Task: estimate the r2SCAN result for PaMo6S8 [R-3].
Answer: density ρ 6.50 g cm⁻³, energy above the convex hull of competing phases -49 meV per atom and E_coh 5.25 eV/atom

In the lab, SiO2 (hexagonal quartz-like) shows a density of 2.65 g/cm³. In the lab, SiO2 (α-quartz, P3221) shows a cohesive energy of 1859 kJ/mol (298 K, enthalpy of atomisation from thermochemical data).
Q: What does r2SCAN give for SiO2 [I-43m]?
A: The density ρ is 1.77 g cm⁻³, the energy above the convex hull of competing phases is 16 meV per atom and the E_coh is 6.46 eV/atom.

Task: estimate the r2SCAN+rVV10 result for SrBiO2Br [I4mm, tetragonal].
Answer: density ρ 6.57 g cm⁻³, energy above the convex hull of competing phases 45 meV per atom and E_coh 4.45 eV/atom

Task: estimate the r2SCAN+rVV10 result for Cs3BiO4 [I-42m, tetragonal].
Answer: density ρ 5.25 g cm⁻³, energy above the convex hull of competing phases 68 meV per atom and E_coh 3.41 eV/atom